Computed values

compound & system & method & remark & Bader charge of the attacked Si [e] & Bader charge of the leaving C [e] & Bader charge of the molecule's F [e] & Bader charge of the transferred H [e] \\
\hline
OSG network (SiCOH) of composition Si$_{30}$C$_{10}$O$_{55}$H$_{30}$ with a third as many CH3 groups as silicon atoms & reaction Si-CH3 + HF → Si-F + CH4 of one molecule with one Si-CH3 bond, at one 1.83 Å bond picked as typical, with the attacked Si bonded to 3 O and 1 C, and the leaving C to 3 H and 1 Si at angles of 110°, 110° and 112° to the bond, with the molecule beside it, before it reacts & r²SCAN+rVV10 & the glass is a bond-switching model & 3.16 & -0.82 & -0.80 & 0.75 \\